Computed values

## Ba3AlO (Pm-3m, No. 221)
r2SCAN results
bulk modulus: 35 GPa

## Ba4Nb3O10 (I4/mmm, No. 139)
PBEsol+DMFT at 600 K, paramagnetic results
DMFT quasiparticle mass enhancement m*/mb: 1.28
DMFT electronic specific heat coefficient per formula unit: 16.3 mJ/(mol K²)
largest DMFT instantaneous local moment m_inst along the spin quantisation axis: 1.49 μB
largest PM-state long-lived site magnetic moment along one axis calculated with DMFT: 0.27 μB
DMFT-calculated electronic gap of the paramagnet: 0.0 eV

## FeTiSbO6 (P4_2nm, No. 102)
r2SCAN+U results
formation energy: -2.22 eV atom⁻¹

## Fe3Pd4Cu (P4/mmm, No. 123)
r2SCAN results
remark: the magnetic order is undecided
magnetization M: 1.35 μB/atom